Simulation summary

At the DFT-LDA level, Hf3TaCu4 (P4/mmm) shows a computed bandgap of 0.00 eV.
At the HSE level, C₆H₁₆I₂N₂Pd (C2/c, monoclinic) (P = 2 GPa) shows a computed bandgap of 2.65 eV.
According to r²SCAN, yttrium scandium nitride (YSc₄N₅) (R3̄m, rhombohedral) (-1% uniaxial deformation along [11̄00]) has a computed bandgap of 0.31 eV.
At the HISS level, TiRe3S4Se4 (P3m1) shows a computed bandgap of 0.00 eV.